Calculated properties

compound  system  method  remark  ΔE_removal at the most favorable site found, with any ligands drawn from the surface [eV]
initially clean Au(100) after adsorption of 11.9 I atoms per nm²  removal of one surface atom as AuI3(g), 1.34 nm^2 surface supercell  r²SCAN+rVV10  not checked against measurements; a lower structure may exist; a rebuilt layer, which a real surface needn't reach; an upper bound  2.41
HBr-dosed m-ZrO2(-111), initially clean, at an uptake of 10.5 HBr nm⁻²  removal of one surface atom as H2O(g), 1.33 nm^2 surface supercell  RPBE//r²SCAN+rVV10  not checked against measurements; a rebuilt layer, which a real surface needn't reach; an upper bound  -0.35
HCl/In2O3(111) (bixbyite phase, coverage 10.1 nm⁻², clean starting surface)  removal of one surface atom as H2O(g), 1.78 nm^2 surface supercell  HSE06//r²SCAN+rVV10  not checked against measurements; a rebuilt layer, which a real surface needn't reach; an upper bound  0.96
restructured form of adsorbate-free C54-TiSi2(001) after adsorbing 7.7 Br per nm²  removal of one surface atom as TiBr4(g), 1.57 nm^2 surface supercell  RPBE//r²SCAN+rVV10  not checked against measurements; a rebuilt layer, which a real surface needn't reach; an upper bound  -0.88
initially bare Ag(111), after adsorbing 13.9 O per nm²  removal of one surface atom as Ag(g), 0.86 nm² cell  rev-vdW-DF2//r²SCAN+rVV10  not checked against measurements; a rebuilt layer, which a real surface needn't reach; an upper bound  3.10
diamond(111), with one H on each top C atom, after adsorbing 2.3 O per nm²  removal of one surface atom as C(g), 0.88 nm^2 surface supercell  RPBE//r²SCAN+rVV10  not checked against measurements; an upper bound  10.96
initially clean Ru(10-10) after adsorption of 1.1 Br atoms per nm²  removal of one surface atom as Ru(g), 0.92 nm^2 surface supercell  r²SCAN+rVV10  not checked against measurements; an upper bound; its electronic state is in doubt; r2SCAN+rVV10's magnetism here may be an artefact  7.97
β-Si3N4(0001) with 4.0 HF/nm² adsorbed on a surface initially bearing 6.0 F/nm² and 6.0 NH/nm²  removal of one surface atom as NH3(g), 1.50 nm^2 surface supercell  rev-vdW-DF2//r²SCAN+rVV10  not checked against measurements; a rebuilt layer, which a real surface needn't reach; an upper bound  0.90